GGA-PBEsol gives scandium orthoaluminate [C2/m, monoclinic] an avg. NN distance at the Sc site (6 neighbors) of 2.112 Å.

GGA-PBEsol gives CeLaO3 [P3m1, trigonal] (+2.4% biaxial strain in the (0001) plane) a volume of 15.7 Å³/atom.

DFT-LDA predicts that PbAl2HfO6 [Imm2] has an E_form of -3.17 eV/atom.

PBE+D3(BJ) gives ordered SnS1.5Te0.5 [P3m1, trigonal] a lattice parameter along the a axis of 3.750 Å, a c-axis length of 11.98 Å, a ρ of 5.248 g/cm^3 and a mean nearest-neighbour (NN) spacing of 2.661 Å.